Calculated properties

Calculations on an N atom (bonded to 2 C and Hf; one of 4 alike) of intact adsorbed Hf(NEt2)4 on hydroxylated monoclinic HfO₂(1̄11) surface (2.3 terminal OH/nm², 2.3 bridging OH/nm²) (surface coverage 0.57 nm⁻²) with r2SCAN ΔSCF on r2SCAN+rVV10 geometries (remark: not checked against measurements; at best metastable, as a reacted form is lower) yield a core-level N 1s binding-energy shift relative to N bonded to 2 C and Hf in gaseous Hf(NEt2)4 of -0.58 eV, an initial-state part of the N 1s shift (relative to N bonded to 2 C and Hf in gaseous Hf(NEt2)4) of 0.22 eV and a final-state (screening) part of the N 1s shift (relative to N bonded to 2 C and Hf in gaseous Hf(NEt2)4) of -0.80 eV.